gaseous AlCl2(OH2), name: aquadichloroaluminium
functional: binary-encounter-Bethe (BEB) theory on Hartree-Fock orbitals with an ωB97M-V threshold
remark: not checked against measurements
total electron-impact ionization cross section at 50 eV: 11.1 Å²
total electron-impact ionization cross section at 70 eV: 11.5 Å²
total electron-impact ionization cross section at 100 eV: 11.0 Å²
total electron-impact ionization cross section at 200 eV: 8.46 Å²
total electron-impact ionization cross section at 500 eV: 4.86 Å²
total electron-impact ionization cross section at 1000 eV: 2.92 Å²

gaseous WO(NMe2), name: (dimethylamido)oxotungsten
functional: binary-encounter-Bethe (BEB) theory on Hartree-Fock orbitals with an ωB97M-V threshold
remark: not checked against measurements; Hartree-Fock's electronic state may differ from DFT's
total electron-impact ionization cross section at 50 eV: 12.8 Å²
total electron-impact ionization cross section at 70 eV: 13.6 Å²
total electron-impact ionization cross section at 100 eV: 13.4 Å²
total electron-impact ionization cross section at 200 eV: 10.9 Å²
total electron-impact ionization cross section at 500 eV: 6.49 Å²
total electron-impact ionization cross section at 1000 eV: 3.97 Å²

gaseous MoMe(CO), name: carbonyl(methyl)molybdenum
functional: binary-encounter-Bethe (BEB) theory on Hartree-Fock orbitals with an ωB97M-V threshold
remark: not checked against measurements; Hartree-Fock's electronic state may differ from DFT's
total electron-impact ionization cross section at 50 eV: 10.9 Å²
total electron-impact ionization cross section at 70 eV: 11.4 Å²
total electron-impact ionization cross section at 100 eV: 11.1 Å²
total electron-impact ionization cross section at 200 eV: 8.89 Å²
total electron-impact ionization cross section at 500 eV: 5.27 Å²
total electron-impact ionization cross section at 1000 eV: 3.22 Å²

gaseous OsMe, name: methylosmium
functional: binary-encounter-Bethe (BEB) theory on Hartree-Fock orbitals with an ωB97M-V threshold
remark: not checked against measurements; Hartree-Fock's electronic state may differ from DFT's
total electron-impact ionization cross section at 50 eV: 9.23 Å²
total electron-impact ionization cross section at 70 eV: 9.42 Å²
total electron-impact ionization cross section at 100 eV: 8.99 Å²
total electron-impact ionization cross section at 200 eV: 7.02 Å²
total electron-impact ionization cross section at 500 eV: 4.10 Å²
total electron-impact ionization cross section at 1000 eV: 2.48 Å²